Computed values

Formula, Case, Functional, Remark, BDE at 0 K [eV]
the gas-phase dissociation NbPhCl4 → NbCl4 + Ph, -, ωB97M-V//ωB97X-D3(BJ), not checked against measurements, 2.00
gas-phase dissociation Si(NH2)(OMe)3 → Si(OMe)3 + NH2, -, CCSD(T)//ωB97X-D3(BJ), not checked against measurements, 4.96
gas-phase dissociation LaEt2(OH) → LaEt2 + OH, -, PBE0-D3(BJ)//ωB97X-D3(BJ), not checked against measurements, 5.18
gas-phase dissociation BMe2(dmp) → BMe2 + dmp, dmp: 3-dimethylaminopropyl, B2GP-PLYP-D3(BJ)//ωB97X-D3(BJ), not checked against measurements, 4.81
the gas-phase dissociation BH(tBu)2 → BH(tBu) + tBu, -, B2GP-PLYP-D3(BJ)//ωB97X-D3(BJ), not checked against measurements, 3.89
gas-phase dissociation MnEt(CO)5 → Mn(CO)5 + C2H5, -, PBE0-D3(BJ)//ωB97X-D3(BJ), not checked against measurements, 1.60
gas-phase dissociation ZrF4(NCMe) → ZrF3(NCMe) + F, NCMe: acetonitrile, CCSD(T)//ωB97X-D3(BJ), not checked against measurements, 6.47
the gas-phase dissociation SiCl2(NHtBu) → SiCl(NHtBu) + Cl, -, CCSD(T)//ωB97X-D3(BJ), not checked against measurements, 2.62
gas-phase dissociation NbPhF4 → NbPhF3 + F, -, B2GP-PLYP-D3(BJ)//ωB97X-D3(BJ), not checked against measurements, 5.42
gas-phase dissociation MoO2(NH2)(iPr-amd) → MoO2(iPr-amd) + NH2, "iPr-amd: N,N'-diisopropylacetamidinato", PBE0-D3(BJ)//ωB97X-D3(BJ), not checked against measurements, 2.70
gas-phase dissociation YCl2(OSiMe3) → YCl(OSiMe3) + Cl, -, B2GP-PLYP-D3(BJ)//ωB97X-D3(BJ), not checked against measurements, 5.23
the gas-phase dissociation La(SiMe3)Cl2 → La(SiMe3)Cl + Cl, -, CCSD(T)//ωB97X-D3(BJ), not checked against measurements, 5.49